{"formula": "bulk polar orthorhombic (Pca21) ZrO2", "xc": "PBEsol on r2SCAN+rVV10 geometries", "remark": "not checked against measurements", "E − E(bulk monoclinic P21/c) [meV per cation]": 52.3}
{"formula": "TiSi (titanium monosilicide)", "sg": "Pnma", "case": "O interstitial (O_i)", "xc": "r2SCAN meta-GGA", "remark": "not checked against measurements", "relative formation energy of O (most stable site = 0) under extreme Ti-rich conditions, at which a native defect forms at no energy cost [eV]": 2.52, "relative formation energy of O (most stable site = 0) under extreme Si-rich conditions, at which a native defect forms at no energy cost [eV]": 0.48, "relative formation energy of O (most stable site = 0) at chemical potentials midway between the two limits [eV]": 0.77}
{"formula": "beta-Si3N4", "sg": "P63/m", "case": "Al on Si's site next to interstitial O, charge +1, spin 1, about C1 symmetry, nucleus: N with 2 Si at 1.73 to 1.75 Å and 1 Al at 1.83 Å, 3.0 Å from the atom with the most spin", "xc": "r2SCAN on HSE06 geometries", "remark": "the sign means little, as η is near 1", "¹⁴N nuclear quadrupole coupling constant [MHz]": 1.47}
{"formula": "H-passivated Si(111)", "case": "reaction Si3H8(g) + H* → SiH3* + Si2H6(g) (exchange with a surface group; the molecule's Si atom gives one of its own H atoms to the leaving group, and takes the surface's) at a surface Si atom, 1.15 nm² supercell", "xc": "transition-state theory on rev-vdW-DF2//r2SCAN+rVV10", "remark": "not checked against measurements; a higher saddle may lie on the way", "log10 of the number of barrier crossings per second per free site from the gas at 1 Torr, 400 °C": -8.9, "log10 of the number of barrier crossings per second per free site from the gas at 1 Torr, 600 °C": -6.5, "log10 of the number of barrier crossings per second per free site from the gas at 1 Torr, 800 °C": -4.9, "log10 of the number of barrier crossings per second per free site from the gas at 1 Torr, 1000 °C": -3.7, "lg(k/s⁻¹), adsorbed state → TS, at 400 °C": 0.1, "lg(k/s⁻¹), adsorbed state → TS, at 600 °C": 2.9}
{"formula": "α-titanium", "case": "vacancy-assisted diffusion of substitutional Sn on Ti sites, path: the lowest for long-range travel within one plane", "xc": "DFT (PBEsol)", "remark": "a rival form or path lies close; this method missed its lab check", "migration volume (positive if pressure raises the barrier) [Å³]": -1.9, "∂Em/∂ε_biax in the (001) plane, tensile strain positive [meV/%]": 14, "smallest signed change in migration barrier per unit tensile strain over all orientations, uniaxial stress along [100] [meV/%]": -40, "upper limit over orientations of the slope of hopping barrier versus tensile strain, uniaxial loading along [100] [meV/%]": 69}
{"formula": "reaction Al(acac)(CH3)2* → Al(CH3)2* + acac* on Mo(110)", "case": "acac: acetylacetonate", "xc": "r2SCAN+rVV10//rev-vdW-DF2", "remark": "this method puts whole depositions too far uphill", "ΔE_rxn (species adsorbed separately) [eV]": 0.45}
{"formula": "aqueous conversion of [YF4(OH)(H2O)2]²⁻ (pentagonal bipyramidal, singlet) to [YF4(OH)]²⁻ (trigonal bipyramidal, singlet)", "case": "water gained or lost referenced to the liquid", "xc": "ωB97M-V/SMD//B3LYP-D4 with no outer waters", "remark": "not checked against measurements", "standard Gibbs energy change at 25 °C [kJ/mol]": -13.5}
{"formula": "gas-phase oxidative addition Ir(Me-amd)(CO)2 + H2 → IrH2(Me-amd)(CO)2", "case": "Me-amd: N,N'-dimethylacetamidinate", "xc": "PW6B95-D3(BJ)//ωB97X-D3(BJ)", "remark": "the same calculation in ωB97M-V missed its lab check on transition metals' reaction enthalpies", "enthalpy of reaction at 298 K [kJ/mol]": -8.9}
{"formula": "initially bare MgO(100), after adsorbing 17.0 HF per nm²", "case": "1.41 nm² cell", "xc": "r2SCAN+rVV10", "remark": "a rebuilt layer, which a real surface needn't reach; from a provisional projection", "⟨ICOHP⟩ of intact O–Mg back bonds, before modification, surface O sites taking up 1 added H [eV]": -1.41, "back-bond strength as mean ICOHP after modification, intact O–Mg bonds of surface O bonded to 1 added H [eV]": -1.24}
{"formula": "Pt(MeCp)Me3 adsorbed on a free monolayer of MoS2", "case": "molecular adsorption, coverage 0.72 nm⁻²", "xc": "r2SCAN+rVV10", "min. nonbonded d(H···S), H in adsorbate, S in surface [Å]": 2.82}
{"formula": "α-quartz silica", "case": "Be-on-Si substitution (BeSi), total magnetization (μB): 1 for q = -1, 0 for q = -2", "xc": "r2SCAN meta-GGA", "remark": "such energies were too low in their lab check", "vertical emission energy for radiative electron capture at charge state -1 [eV]": 3.12, "Franck-Condon photoionization energy for electron release from charge -2 [eV]": 4.57, "vertical emission energy for radiative hole capture at charge state -2 [eV]": 2.04, "vertical photoionization energy for hole emission from charge state -1 [eV]": 3.49}
{"formula": "[Ag(OH)(H2O)]⁰(aq)", "case": "linear singlet complex", "xc": "B3LYP-D4/C-PCM with no outer waters", "bond length R(Ag–OH) [Å]": 2.074, "d(Ag–OH2) [Å]": 2.181}